Simulation summary

At the HSE06 level, Br on As's site in CuAu-ordered GaAlAs2 in P-4m2 (an ordered alloy) shows a minimum Br–Al interatomic distance in charge state +2 of 2.63 Å, a Br off-site displacement, q = +2 of 0.08 Å, a minimum Br–Al interatomic distance in charge state 0 of 2.55 Å and a Br off-site displacement, q = 0 of 0.11 Å.